Formula  Symmetry  System  Method  Remark  Result  experiment
AsP  P6_3mc, #186  -  a learned potential, on a structure that the potential relaxed and DFT didn't  -  volume by a learned potential, on a structure that it relaxed and DFT didn't 26.24 Å³ per atom; formation energy by a learned potential, on a structure that it relaxed and DFT didn't 0.112 eV per atom; energy above rivals by a learned potential, on a structure that it relaxed and DFT didn't 112 meV per atom  -
NaNiCr(PO4)2  Cm, #8  -  r2SCAN+U  -  largest atomic moment 2.41 μB; magnetisation 0.00 T; lead of parallel spins over the best other order -4 meV per magnetic atom  -
TiW6Re3  P4/mmm, #123  wavelength: 633, thickness: 10  PBEsol  -  mean absorption of a small sphere in water from 400 to 700 nm 9.6 μm² per μm³; mean absorption of a small sphere in water from 700 to 1350 nm 4.2 μm² per μm³; mean ε2 of the transitions between bands from 800 to 2500 nm 83.6  -
Ta2NiAl3  R-3m, #166  (02-21) face, without spin polarization  r2SCAN  -  surface energy 2.36 J/m2  -
trirutile magnesium tantalate  -  wavelength: 193  HSE06 with independent particles  -  absorption coefficient at 193 nm on HSE06's bands 64.46 per μm; electronic permittivity by independent particles on HSE06's bands 4.20; Abbe number on HSE06's bands 31.7  -
Zn2Al3SiAsTe7  Pm, #6  (110) face  r2SCAN  -  surface energy 0.35 J/m2  -
AlReO4  I-4m2, #119  -  r2SCAN  -  shear modulus 76 GPa; Young's modulus 203 GPa  -
CaV2O6 (calcium metavanadate)  C2/c, #15  temperature: 300  Boltzmann equation in the hybrid HSE06  -  mean lattice thermal conductivity in HSE06 at 300 K 2.17 W/(m K); lattice thermal conductivity in its worst direction at 300 K by the Boltzmann equation in HSE06 1.51 W/(m K); ratio of the best direction's lattice thermal conductivity to the worst's at 300 K by the Boltzmann equation in HSE06 2.27; mean width of the phonons, as a share of their frequency, at 300 K by the Boltzmann equation in HSE06 3.98 %; share of the lattice thermal conductivity that is tunnelling between modes at 300 K by the Boltzmann equation in HSE06 17.28 %  -
NaLiAlBTe4  I-4, #82  -  B3LYP  -  electronic permittivity 5.79; lowest optical vibration at Γ 52 cm⁻¹; highest vibration at Γ, with the longitudinal shift 505 cm⁻¹  -
BeGeS2Cl2  I4_1/a, #88  -  HSE06  -  computed band gap 4.11 eV  -
MgGeAs2 (magnesium germanium arsenide)  I-42d, #122  wavelength: 670, thickness: 2500, diameter: 30, bias: 5, gap: HSE06, bands: semilocal, hole mobility: 130  a device simulation on DFT inputs  with an input set by hand  mobility of holes in the photodiode 130.0 cm²/(V s)  -
BeAl2O4 (beryllium aluminate)  R-3, #148  temperature: 300  r2SCAN  -  lattice thermal conductivity along c at 300 K by the Boltzmann equation in r2SCAN 49.80 W/(m K); ratio of the lattice thermal conductivity to the linear expansion at 300 K in r2SCAN 19.82 MW/m  BeAl2O4 (alexandrite, Pnma): thermal conductivity = 0.23 W/(cm K) (300 K)